Computed values

Crystal & Case & Theory & Remark & Result \\
\hline
gaseous AuF3 & name: gold trifluoride & binary-encounter-Bethe (BEB) theory on Hartree-Fock orbitals with an ωB97M-V threshold & not checked against measurements; Hartree-Fock's electronic state may differ from DFT's & Maxwellian EII rate coefficient at kT_e = 2 eV 2.5e-17 m³/s; Maxwellian EII rate coefficient at kT_e = 3 eV 3.6e-16 m³/s; Maxwellian EII rate coefficient at kT_e = 5 eV 3.9e-15 m³/s; Maxwellian EII rate coefficient at kT_e = 10 eV 3.1e-14 m³/s \\
cation-deficient wurtzite AlN with 2.08% of cation sites vacant to compensate O on 6.25% of anion sites & film orientation: (0001), biaxial strain: -1%, cell: Al$_{47}$N$_{45}$O$_{3}$ & r2SCAN+rVV10 & this method missed its lab check & electromechanical coupling coefficient k_t² 5.1 % \\
Mo(110) with one Mo atom 2.1 Å below the surface replaced by Cu & - & r2SCAN+rVV10 on rescaled rev-vdW-DF2 geometries & the same calculation in rev-vdW-DF2 missed its lab check on pure metals & Cu_Mo defect formation energy with chemical potentials from solid Cu and solid Mo 1.21 eV; impurity segregation energy, E(this site) − E(same site type 4.4 Å deep) 0.04 eV \\
Gd/F co-substituted polar orthorhombic HfO$_{2}$, Gd at 3.12% of the cation sublattice and F at 1.56% of the anion sublattice & unstressed, one Hf$_{31}$GdO$_{63}$F SQS, uniform polarization inversion, SA-type oxygen displacement across the cation planes, Pbcm structure on the path & HSE06 on r2SCAN+rVV10 geometries & not checked against measurements & energy barrier to polarisation reversal, ΔE$_{b}$ 194.3 meV per formula unit \\
α-cristobalite SiO2(101) with 2.4 OSiMe3 and 2.4 OH per nm² & band of the Si-O stretch of OH bonded to Si (mixed with the motion of the slab's own bonds; 4 modes per cell), 1.6 nm² cell & r2SCAN+rVV10 & such values missed their lab check in r2SCAN+rVV10; one of several forms of this termination & intensity-weighted harmonic frequency ΣI_iω_i/ΣI_i 956 cm-1; harmonic vibrational frequency upon H-to-D isotopic substitution 935 cm-1 \\
O vacancy occupied by two H in amorphous InGaZnO$_{4}$ & average over sites & HISS & a learned potential made the glass; not checked against measurements & H incorporation energy per atom in the vacancy, referenced to H$_{2}$ gas, charge 0 when empty and 0 when filled, Fermi level at the CBM (negative is favorable) 0.07 eV; H incorporation energy per atom in the vacancy, referenced to H$_{2}$ gas, charge +2 when empty and 0 when filled, Fermi level at the CBM (negative is favorable) -0.36 eV \\
ZrO$_{2}$ (polar orthorhombic Pca2₁) doped with Y on 6.25% of the cation sublattice and charge-balanced by vacancies on 1.56% of O sites & fully relaxed, single Zr$_{30}$Y$_{2}$O$_{63}$ SQS & DFT-PBEsol & not checked against measurements & calculated band gap E$_{g}$ (counting any defect levels) 3.34 eV \\
Cl-loss channel forming ZrH$_{2}$⁻ in DEA to gaseous ZrH$_{2}$Cl & - & B2GP-PLYP-D3(BJ)//ωB97X-D3(BJ) & not checked against measurements; a structure keeps a stray imaginary mode; spin-contaminated & 0 K thermochemical threshold energy 4.81 eV \\